DFT results

monoclinic ZrO2 (space group P21/c), C on O's site next to Mg on Zr's site, charge -1, spin 1/2, on the O site with 3 Zr at a mean 2.09 Å, about C1 symmetry, nucleus: O with 3 Zr at 2.04 to 2.13 Å, 2.81 Å from the atom with the most spin
functional: HSE06 hybrid DFT
remark: this charge is never the stable one
smallest-magnitude principal value of the ¹⁷O hyperfine tensor: -2.99 MHz
¹⁷O HFC principal value Aii (second largest in magnitude): -3.13 MHz
oxygen-17 hyperfine interaction tensor eigenvalue farthest from zero: -7.28 MHz
A_iso^core(¹⁷O): 0.86 MHz

m-hafnium dioxide, niobium substitutional on hafnium adjacent to a nitrogen substitutional on oxygen, charge +1, spin 1/2, on the O site with 3 Hf at a mean 2.08 Å, about C1 symmetry, nucleus: O with 3 Hf at 2.02 to 2.16 Å, 2.8 Å from the atom with the most spin
functional: HSE06 hybrid DFT
remark: this charge is never the stable one
smallest-magnitude principal value of the ¹⁷O hyperfine tensor: -4.35 MHz
¹⁷O HFC principal value Aii (second largest in magnitude): -4.64 MHz
oxygen-17 hyperfine interaction tensor eigenvalue farthest from zero: -18.8 MHz
A_iso^core(¹⁷O): 3.83 MHz

θ-aluminium oxide, nitrogen substitutional on oxygen adjacent to a gallium substitutional on aluminum, charge 0, spin 1/2, on the Al site with 4 O at a mean 1.77 Å and the O site with 3 Al at a mean 1.79 Å, about C1 symmetry, nucleus: O with 3 Al at 1.76 to 1.89 Å, 2.6 Å from the atom with the most spin
functional: HSE06 hybrid DFT
smallest-magnitude principal value of the ¹⁷O hyperfine tensor: -12.5 MHz
¹⁷O HFC principal value Aii (second largest in magnitude): -12.6 MHz
oxygen-17 hyperfine interaction tensor eigenvalue farthest from zero: -41.8 MHz
A_iso^core(¹⁷O): 7.70 MHz

ordered Hf₀.₅Zr₀.₅O₂ (space group Pc), tungsten substitutional on hafnium adjacent to an aluminum substitutional on hafnium, polar orthorhombic phase, Hf and Zr in alternate (001) planes, charge 0, spin 1/2, about C1 symmetry, nucleus: O with 1 W at 1.94 Å, 1 Zr at 2.21 Å and 1 Hf at 2.24 Å, 1.94 Å from the atom with the most spin
functional: HSE06 hybrid DFT
smallest-magnitude principal value of the ¹⁷O hyperfine tensor: 8.30 MHz
¹⁷O HFC principal value Aii (second largest in magnitude): 10.2 MHz
oxygen-17 hyperfine interaction tensor eigenvalue farthest from zero: -18.7 MHz
A_iso^core(¹⁷O): 5.09 MHz

rutile stannic oxide, manganese substitutional on tin, charge +1, spin 2, about C2v symmetry, nucleus: O with 1 Mn at 2.05 Å and 2 Sn at 2.25 Å, 2.05 Å from the atom with the most spin
functional: HSE06 hybrid DFT
smallest-magnitude principal value of the ¹⁷O hyperfine tensor: 18.1 MHz
¹⁷O HFC principal value Aii (second largest in magnitude): 18.8 MHz
oxygen-17 hyperfine interaction tensor eigenvalue farthest from zero: -77.5 MHz
A_iso^core(¹⁷O): 27.2 MHz

hexagonal La2O3 (space group P-3m1), Hf on La's site next to a vacancy of O, charge -3, spin 1, on the O site with 4 La at a mean 2.39 Å, about Cs symmetry, nucleus: O with 1 Hf at 2.04 Å and 3 La at 2.43 to 2.61 Å, 2.61 Å from the atom with the most spin
functional: HSE06 hybrid DFT
remark: the ground state is unsure
smallest-magnitude principal value of the ¹⁷O hyperfine tensor: 0.23 MHz
¹⁷O HFC principal value Aii (second largest in magnitude): -2.21 MHz
oxygen-17 hyperfine interaction tensor eigenvalue farthest from zero: -6.86 MHz
A_iso^core(¹⁷O): 2.40 MHz

rutile titania (space group P4₂/mnm), hydrogen interstitial adjacent to an aluminum substitutional on titanium, charge -1, spin 1/2, about C1 symmetry, nucleus: O with 3 Ti at 1.87 to 2.03 Å, 2.03 Å from the atom with the most spin, the lower in isotropic coupling's size of 2 such
functional: HSE06 hybrid DFT
smallest-magnitude principal value of the ¹⁷O hyperfine tensor: 0.40 MHz
¹⁷O HFC principal value Aii (second largest in magnitude): 7.65 MHz
oxygen-17 hyperfine interaction tensor eigenvalue farthest from zero: 9.25 MHz
A_iso^core(¹⁷O): -1.05 MHz

beta-gallia, silver substitutional on gallium, charge -1, spin 1/2, on the Ga site with 6 O at a mean 2.00 Å, about C1 symmetry, nucleus: O with 3 Ga at 1.85 to 2.04 Å and 1 Ag at 2.25 Å, 2.25 Å from the atom with the most spin
functional: HSE06 hybrid DFT
smallest-magnitude principal value of the ¹⁷O hyperfine tensor: -24.7 MHz
¹⁷O HFC principal value Aii (second largest in magnitude): -24.7 MHz
oxygen-17 hyperfine interaction tensor eigenvalue farthest from zero: -65.3 MHz
A_iso^core(¹⁷O): 11.0 MHz